DFT results

formula  case  functional  result
transition state for CH3CH2SH + cyclo[NHSiH2NHSiH2] → CH3CH2SSiH2NHSiH2NH2 in the gas phase  singlet path; second reactant: a molecular model of a silazane ring of two Si; surface modeled: silicon nitride  ωB97X-D3(BJ)  H-S distance (breaking bond) 1.57 Å; H-S Mayer bond order (breaking bond) 0.61; Si-N distance (breaking bond) 1.89 Å; Si-N Mayer bond order (breaking bond) 0.78; H-N distance (forming bond) 1.37 Å; H-N Mayer bond order (forming bond) 0.32
transition state (TS) of CH3CH2SH(g) + Si(OH)(OSiH3)3(g) → H2O(g) + Si(OSiH3)3(SCH2CH3)(g)  singlet path; second reactant: a molecular model of a lone silanol; surface modeled: silica  ωB97X-D3(BJ)  H-S distance (breaking bond) 1.77 Å; H-S Mayer bond order (breaking bond) 0.41; Si-O distance (breaking bond) 1.80 Å; Si-O Mayer bond order (breaking bond) 0.84; H-O distance (forming bond) 1.11 Å; H-O Mayer bond order (forming bond) 0.56
transition state for CH3CH2SH + cyclo[OSiH2OSiH2] → CH3CH2SSiH2OSiH2OH in the gas phase  singlet path; second reactant: a molecular model of a siloxane ring of two Si; surface modeled: silica  ωB97X-D3(BJ)  H-S distance (breaking bond) 1.75 Å; H-S Mayer bond order (breaking bond) 0.45; Si-O distance (breaking bond) 1.82 Å; Si-O Mayer bond order (breaking bond) 0.73; H-O distance (forming bond) 1.12 Å; H-O Mayer bond order (forming bond) 0.52
the gas-phase reaction CH3CH2SH + SiH(NH2)3 → H2 + Si(NH2)3(SCH2CH3)  second reactant: a molecular model of a hydride on nitride; surface modeled: silicon nitride  ωB97X-D3(BJ)  H-S distance (reacting bond in the first reactant) 1.34 Å; H-S Mayer bond order (reacting bond in the first reactant) 0.97; Si-H distance (reacting bond in the second reactant) 1.49 Å; Si-H Mayer bond order (reacting bond in the second reactant) 0.95; Hirshfeld charge on the Si in the second reactant 0.42 e
the transition state of the gas-phase reaction CH3CH2SH + Si(NH2)4 → NH3 + Si(NH2)3(SCH2CH3)  singlet path; second reactant: a molecular model of an amino group; surface modeled: silicon nitride  ωB97X-D3(BJ)  H-S distance (breaking bond) 2.01 Å; H-S Mayer bond order (breaking bond) 0.32; Si-N distance (breaking bond) 1.88 Å; Si-N Mayer bond order (breaking bond) 0.77; H-N distance (forming bond) 1.08 Å; H-N Mayer bond order (forming bond) 0.77